## H<sub>2</sub>Mn<sub>3</sub>O<sub>16</sub>P<sub>4</sub>Pb<sub>2</sub> in #14
r2SCAN+U shifted to the HSE06 gap results
long-wavelength refractive index: 1.77
optical permittivity ε<sub>opt</sub>: 3.14
optical constant n at 589 nm: 1.80
birefringence in the long-wavelength limit: 0.016
birefringence value (Δn) at λ = 589 nm: 0.016
Abbe number V<sub>d</sub>: 45

## C<sub>14</sub>H<sub>15</sub>Cl<sub>2</sub>NS in #2
r2SCAN+rVV10 results
ΔE<sub>f</sub>: -0.10 eV atom⁻¹

## Ba<sub>2</sub>MnTaO<sub>6</sub> (barium manganese tantalum oxide) in #139
r2SCAN+U shifted to the HSE06 gap results
calculated absorption onset energy minus bandgap: 0.45 eV
direct optical absorption onset E<sub>onset</sub> at 10 μm⁻¹: 4.52 eV
direct contribution to the absorption coefficient at 589 nm: 0.00 per μm
ideal solar cell efficiency for a 0.5 μm thick absorber with direct absorption only: 3.9 %

## Sc<sub>2</sub>Pd<sub>8</sub>Si (scandium palladium silicide) in #71
DFT (r2SCAN) results
electric field gradient V<sub>zz</sub> at Sc: -0.69 ×10²¹ V/m²
EFG asymmetry (Sc): 0.12
unsigned quadrupole coupling constant (QCC) of Sc: 3.68 MHz
highest Sc NQR frequency: 0.786 MHz
electric field gradient V<sub>zz</sub> at Si: 3.78 ×10²¹ V/m²
EFG asymmetry (Si): 0.57

## Ca<sub>2</sub>Fe<sub>7</sub>O<sub>11</sub> (calcium iron oxide) in #12
r2SCAN+U shifted to the HSE06 gap results
calculated absorption onset energy minus bandgap: 1.03 eV
direct optical absorption onset E<sub>onset</sub> at 10 μm⁻¹: 2.95 eV
direct contribution to the absorption coefficient at 589 nm: 0.34 per μm
ideal solar cell efficiency for a 0.5 μm thick absorber with direct absorption only: 7.0 %

## MnPt9Sb2 in P4/mmm
DFT (r2SCAN) results
manganese 3d density of states at the Fermi energy per eV per manganese atom: 0.041
platinum 5d density of states at the Fermi energy per eV per platinum atom: 0.43
antimony 5s density of states at the Fermi energy per eV per antimony atom: 0.007
antimony 5p density of states at the Fermi energy per eV per antimony atom: 0.13

## Sc<sub>3</sub>Mn<sub>4</sub>Ge<sub>4</sub> (scandium manganese germanide) in #71
DFT (r2SCAN) results
ΔE<sub>f</sub>: -0.59 eV atom⁻¹

## C<sub>6</sub>H<sub>14</sub>AgClN<sub>2</sub>O<sub>4</sub> in #11
r2SCAN+rVV10 results
bulk modulus divided by modulus of rigidity: 2.46
longitudinal sound velocity: 3.44 km/s
speed of sound (transverse waves): 1.77 km/s
average sound velocity: 1.98 km/s
characteristic Debye temperature Θ: 288 K
minimum lattice thermal conductivity κ<sub>min</sub>: 0.93 W/m-K

## Sr2Rh3Ge5 in Ibam
DFT (r2SCAN) results
calculated band gap E<sub>g</sub>: 0.00 eV

## La3Rh9B2As in P-3m1
DFT (r2SCAN) results
electric field gradient V<sub>zz</sub> at B: 0.00 ×10²¹ V/m²
electric field gradient V<sub>zz</sub> at As: -0.49 ×10²¹ V/m²
EFG asymmetry (As): 0.00
unsigned quadrupole coupling constant (QCC) of As: 3.70 MHz
highest As NQR frequency: 1.85 MHz

## Y<sub>5</sub>Fe<sub>2</sub>Te<sub>2</sub> (yttrium iron telluride) in #63
r2SCAN+rVV10 results
product of resistivity and electron mean free path along the least favourable axis: 215 ×10⁻¹⁶ Ω m²

## LaU<sub>2</sub>O<sub>7</sub> (lanthanum uranium oxide) in #11
r2SCAN+U shifted to the HSE06 gap results
calculated absorption onset energy minus bandgap: 0.29 eV
direct optical absorption onset E<sub>onset</sub> at 10 μm⁻¹: 2.49 eV
direct contribution to the absorption coefficient at 589 nm: 0.00 per μm
ideal solar cell efficiency for a 0.5 μm thick absorber with direct absorption only: 13.8 %

## C15H8Br2O3 in P-1
r2SCAN+rVV10 shifted to the HSE06 gap results
calculated absorption onset energy minus bandgap: 0.06 eV
direct optical absorption onset E<sub>onset</sub> at 10 μm⁻¹: 3.17 eV
direct contribution to the absorption coefficient at 589 nm: 0.00 per μm
ideal solar cell efficiency for a 0.5 μm thick absorber with direct absorption only: 3.6 %

## Ag<sub>3</sub>Ni<sub>3</sub>PtO<sub>8</sub> (silver nickel platinum oxide) in #12
r2SCAN+U results
volume magnetization μ<sub>0M</sub>: 0.19 T
spin polarization of the density of states at the Fermi level: 97 %

## intermetallic ScHfPt<sub>4</sub>In<sub>2</sub> in #187
DFT (r2SCAN) results
Sc 3d PDOS per atom integrated over occupied states: 1.7
barycentre of the filled part of the Sc 3d band referenced to the Fermi energy: -2.35 eV
Hf 5d PDOS per atom integrated over occupied states: 2.8
barycentre of the filled part of the Hf 5d band referenced to the Fermi energy: -2.94 eV
Pt 5d PDOS per atom integrated over occupied states: 9.0
barycentre of the filled part of the Pt 5d band referenced to the Fermi energy: -3.53 eV

## Li<sub>3</sub>EuMnN<sub>3</sub> (lithium europium manganese nitride) in #148
DFT (r2SCAN) results
E<sub>hull</sub>: 0.0 meV per atom
cohesive energy of the solid: 3.86 eV atom⁻¹
density: 4.99 g/cm³